{"formula": "monoclinic HfO2", "sg": "P21/c", "case": "interstitial H next to interstitial H, charge +1, spin 1/2, about C1 symmetry, nucleus: Hf with 7 O at 2.05 to 2.24 Å, 3.33 Å from the atom with the most spin", "xc": "DD-PBE0 on HSE06 geometries", "remark": "this charge is never the stable one", "spin-up minus spin-down electron count in the atom's Voronoi cell [electrons]": 0.033}